Calculated properties

a film of Sb2Te(0001) [P-3m1] on Bi2O2Te(101) [I4/mmm] was studied in r2SCAN+rVV10 with HSE06 band edges (remark: this method failed a lab check: a barrier's change between two metals on one substrate), where its hole barrier height equals 0.172 eV.
Within r2SCAN with hybrid band edges, an a-Al0.9Nb0.1O1.6/4H-SiC stack (remark: a learned potential made the glass) is found to have a barrier height for holes going from 4H-SiC to Al0.9Nb0.1O1.6 of 3.06 eV.
a film of Bi3W on a-SiO2 was studied in r2SCAN with HSE06 band edges (remark: a learned potential made the glass; doubtful), where its hole barrier height equals 5.16 eV.
Within r2SCAN with HSE06 band edges, a film of La3Co on a-HfO2 (remark: a learned potential made the glass; doubtful) is found to have a hole barrier height of 4.65 eV.
monolayer Bi2Te3 on Au(110) was studied in r2SCAN+rVV10 with HSE06 band edges (remark: this method failed a lab check: a barrier's change between two contacts, against spectra), where its hole barrier height equals 1.31 eV.
Within r2SCAN with HSE06 band edges, a film of MgNb on a-Al2O3 (remark: a learned potential made the glass; doubtful) is found to have a hole barrier height of 5.01 eV.
Within r2SCAN with HSE06 band edges, a film of RuSc on a-HfO2 (remark: a learned potential made the glass; doubtful) is found to have a hole barrier height of 4.39 eV.
Hf3Bi on amorphous ZrO2 was studied in r2SCAN with HSE06 band edges (remark: a learned potential made the glass; doubtful), where its hole barrier height equals 4.28 eV.
a film of Co3Y on a-SiO2 was studied in r2SCAN with HSE06 band edges (remark: a learned potential made the glass; doubtful), where its hole barrier height equals 5.93 eV.
Within r2SCAN with HSE06 band edges, a film of Sc3Mo on a-ZrO2 (remark: a learned potential made the glass; doubtful) is found to have a hole barrier height of 4.29 eV.
a film of Y3Co on a-SiO2 was studied in r2SCAN with HSE06 band edges (remark: a learned potential made the glass; doubtful), where its hole barrier height equals 6.03 eV.
amorphous P0.6Al0.4O2.1 on GaN was studied in r2SCAN with hybrid band edges (remark: a learned potential made the glass), where its barrier height for holes going from GaN to P0.6Al0.4O2.1 equals 2.37 eV.